First-principles data

## gaseous GaCl(NMe3), name: chloro(trimethylamine)gallium
CCSD(T)//ωB97X-D3(BJ) results
remark: not checked against measurements; more diffuse functions might bind the anion more; the ion is at best metastable
vertical detachment energy (VDE) of the anion: 0.05 eV

## a-InGaZnO4, In atom (bonded to 6 O; 3.77 Å from the defect) at an O vacancy (charge +2; the missing O was bonded to 2 In and 1 Ga; nearest metals Ga at 2.4 Å, In at 2.5 Å, In at 2.5 Å, Ga at 3.0 Å and Zn at 3.1 Å)
LAK on r²SCAN geometries results
remark: such values missed their lab check, which had only other elements; a learned potential made the glass
indium-115 quadrupolar coupling C_Q: -198 MHz

## reaction Rh(CH2CHCH2)(CO)2* + O* → Rh(CH2CHCH2)(CO)* + CO2* on the Rh(111) surface
optB88-vdW//rev-vdW-DF2 results
remark: this method puts whole depositions too far uphill
surface reaction energy ΔE, each adsorbate in its own cell: 0.79 eV

## 4H-silicon carbide in P63mc, hexagonal, Pt_{Si} center, 4H polytype, hexagonal (h) Si site, charge -1, 3 unpaired electrons, no free-carrier scattering, averaged over directions
r²SCAN + T-matrix and Boltzmann transport results
remark: this method missed its lab check on dopants that give free carriers; the defect's scattering is probably a little low; leaves out scattering by the defect's spin or reorientation
number density of defects degrading the 300 K lattice thermal conductivity by 10%: 1.9e+18 cm^-3
number density of defects degrading the 300 K lattice thermal conductivity by 50%: 3.5e+19 cm^-3

## c-indium oxide, S_{O} center, charge 0
r²SCAN results
remark: such values missed their lab check, which had only other elements
initial-state In 3d core-level binding-energy shift relative to the perfect crystal, averaged over 3 atoms 2.4 Å from the defect center: 0.22 eV
initial-state In 3d BE shift vs. pristine bulk (one atom, 2.5 Å from defect center): 0.25 eV

## interstitial O in amorphous In-Zn oxide (In:Zn = 1:3), at a site where it rests at charge 0 as a peroxide ion, with O bonded to Zn at 1.98 Å, In at 2.13 Å, and O bonded to Zn at 1.95 Å, Zn at 2.16 Å, Zn at 2.19 Å
HSE results
remark: a learned potential made the glass; not checked against measurements, and a related check on crystals missed; a single hole may be bound too weakly; one site in one model
trap depth Ec − Et (-1/0): 0.62 eV
trap depth Ec − Et (-2/-1): 0.91 eV
trap level Et − Ev (-1/0): 1.46 eV
trap level Et − Ev (-2/-1): 1.17 eV

## the gas-phase dissociative ionization e⁻ + RhCp(thf) → Rh(thf) + Cp⁺ + 2 e⁻, thf: tetrahydrofuran
B2GP-PLYP-D3(BJ)//ωB97X-D3(BJ) results
remark: not checked against measurements; a ground state's spin is unsure
Eth (thermochemical, 0 K): 11.73 eV

## unterminated amorphous HfO2, reaction HfCl4 → HfCl3* + Cl* (dissociative adsorption), 1.19 nm² cell
RPBE//r²SCAN+rVV10 results
remark: not checked against measurements; one patch of a glass that a learned potential made
ΔE_rxn (separated reactants → product): -0.47 eV
reaction energy (from the separated reactants to the product, at the best site found): -1.34 eV

## gas-phase dissociative electron attachment e⁻ + GaCl(NMe3) → GaCl⁻ + NMe3
CCSD(T)//ωB97X-D3(BJ) results
remark: not checked against measurements
Eth (thermochemical, 0 K): 0.41 eV

## gas-phase ion-pair formation e⁻ + HfCl4(OMe2) → HfCl3(OMe2)⁺ + Cl⁻ + e⁻
PBE0-D3(BJ)//ωB97X-D3(BJ) results
remark: not checked against measurements
Eth (thermochemical, 0 K): 7.11 eV

## C2H2 on Si-terminated CoSi2(111)
detailed balance with unit sticking on RPBE//rev-vdW-DF2 results
remark: the same calculation in rev-vdW-DF2 missed its lab check on binding energies
log10(k_des/s⁻¹) at 200 °C: -1.5
log10(k_des/s⁻¹) at 300 °C: 1.8
log10(k_des/s⁻¹) at 400 °C: 4.1

## cubic germanium (Ge) in Fd-3m, cubic, under a constant hydrostatic pressure of 4 GPa, in shear on (111) along [11-2], other stresses relaxed, stress and strain counted from the hydrostatic state
RPBE results
remark: not checked against measurements
ideal shear strength (first maximum of the true stress): 4.71 GPa
engineering shear strain at peak shear stress: 24.5 %